First-principles data

Within PBEsol, diffusion of the pair of substitutional Ta and a vacancy on Ni sites along the Σ3 (111)[11̄0] symmetric tilt grain boundary in CsCl-type NiAl (remark: not checked against measurements; the defect's lowest form includes an antisite, and might come apart) is found to have a segregation energy relative to the same defect in bulk NiAl (negative = favourable) of -1.50 eV.